crystal; system; method; remark; harmonic free energy of adsorption at 10 Pa (200 °C) [eV]; harmonic free energy of adsorption at 10 Pa (300 °C) [eV]; harmonic free energy of adsorption at 10 Pa (400 °C) [eV]
CH₂NH* on W(110); -; rev-vdW-DF2; this method missed its lab check on binding energies; -1.52; -1.25; -0.98
CH₃F on Si-terminated RhSi(011) in the MnP structure, indexed with b < a < c; -; r2SCAN+rVV10//rev-vdW-DF2; the same calculation in rev-vdW-DF2 missed its lab check on binding energies; 0.66; 0.85; 1.05
CH3CHCH2 adsorbed on Ir(111); -; r2SCAN+rVV10//rev-vdW-DF2; the same calculation in rev-vdW-DF2 missed its lab check on binding energies; -0.27; 0.00; 0.27
SiF₃N(CH₃)₂(ads) on PtSi(011) (b < a < c setting) with outermost Si layer; -; r2SCAN+rVV10//rev-vdW-DF2; the same calculation in rev-vdW-DF2 missed its lab check on binding energies; 0.35; 0.63; 0.91
SiO* on Al-terminated Al₃Ta(110); -; r2SCAN+rVV10//rev-vdW-DF2; the same calculation in rev-vdW-DF2 missed its lab check on binding energies; -1.29; -1.04; -0.80
SiH4 adsorbed on Ni/Si-terminated NiSi(010) (axes b < a < c); -; optB88-vdW//rev-vdW-DF2; "the same calculation in rev-vdW-DF2 missed its lab check on binding energies; some starts fell apart, so it may be short-lived"; 0.45; 0.69; 0.92
c-CH₂CH₂CH₂CH₂CH₂CH₂/Ru(0001); -; optB88-vdW//rev-vdW-DF2; the same calculation in rev-vdW-DF2 missed its lab check on binding energies; 0.27; 0.50; 0.72
Cu(hfac)2 adsorbed on Cu(111); hfac: hexafluoroacetylacetonate; optB88-vdW//rev-vdW-DF2; the same calculation in rev-vdW-DF2 missed its lab check on binding energies; -0.69; -0.41; -0.14
SiF₂* on Mo(111); -; r2SCAN+rVV10//rev-vdW-DF2; the same calculation in rev-vdW-DF2 missed its lab check on binding energies; -2.33; -2.07; -1.81
C₂H₂ adsorbed at the Al-terminated γ-TiAl(110) surface; -; RPBE//rev-vdW-DF2; the same calculation in rev-vdW-DF2 missed its lab check on binding energies; -0.65; -0.39; -0.14
PF₃* on Si-terminated CoSi₂(111); -; optB88-vdW//rev-vdW-DF2; the same calculation in rev-vdW-DF2 missed its lab check on binding energies; 0.14; 0.40; 0.65
WO₂F₂ adsorbed on the Si-terminated (112) surface of tetragonal WSi₂; -; r2SCAN+rVV10//rev-vdW-DF2; the same calculation in rev-vdW-DF2 missed its lab check on binding energies; -2.04; -1.75; -1.47
CH3CCH adsorbed on Si/Ti-terminated C54-TiSi2(131) (axes a < b < c); -; rev-vdW-DF2; this method missed its lab check on binding energies; -1.43; -1.15; -0.88
NbCl₃* on Si-terminated NbSi₂(10-12); -; r2SCAN+rVV10//rev-vdW-DF2; "the same calculation in rev-vdW-DF2 missed its lab check on binding energies; the surface itself rearranges"; -2.86; -2.56; -2.26
Hdmap adsorbed on Ni-terminated δ-Ni2Si(100) (axes b < a < c); Hdmap: 1-dimethylamino-2-propanol; r2SCAN+rVV10//rev-vdW-DF2; the same calculation in rev-vdW-DF2 missed its lab check on binding energies; -0.62; -0.33; -0.04
MoO₂Br bound to the silicon-terminated (10-11) face of hexagonal-phase MoSi₂; -; optB88-vdW//rev-vdW-DF2; the same calculation in rev-vdW-DF2 missed its lab check on binding energies; -3.31; -3.01; -2.70
c-CH(CH₃)CH₂CH₂CH₂CH₂/Rh(111); -; r2SCAN+rVV10//rev-vdW-DF2; "the same calculation in rev-vdW-DF2 missed its lab check on binding energies; the slab's lower magnetic state isn't used"; 0.21; 0.46; 0.71
CH₃OH* on Si-terminated Mo₅Si₃(110); -; rev-vdW-DF2; this method missed its lab check on binding energies; 0.61; 0.86; 1.10
Ti(N(CH3)2)2Cl2 adsorbed on Al-terminated Al3Ti(110); -; r2SCAN+rVV10//rev-vdW-DF2; the same calculation in rev-vdW-DF2 missed its lab check on binding energies; -0.53; -0.18; 0.18
SiHCl3 adsorbed on Si-terminated Mo3Si(110); -; optB88-vdW//rev-vdW-DF2; the same calculation in rev-vdW-DF2 missed its lab check on binding energies; 0.62; 0.86; 1.09
SiO/RhAl(110) with mixed Al/Rh termination; -; RPBE//rev-vdW-DF2; the same calculation in rev-vdW-DF2 missed its lab check on binding energies; -0.93; -0.68; -0.43
SiBr₃N(CH₃)₂* on Si-terminated TaSi₂(10-12); -; r2SCAN+rVV10//rev-vdW-DF2; the same calculation in rev-vdW-DF2 missed its lab check on binding energies; 0.64; 0.93; 1.21
cyclo[CH(SiCl₃)CHCHCHCH] on Ru/Si-terminated RuSi(110) in the CsCl structure type; -; rev-vdW-DF2; this method missed its lab check on binding energies; 0.06; 0.36; 0.67
SiCl₂ adsorbed on the (010) surface of ScSi with mixed Sc/Si termination (lattice parameters c < a < b); -; rev-vdW-DF2; this method missed its lab check on binding energies; -1.96; -1.71; -1.47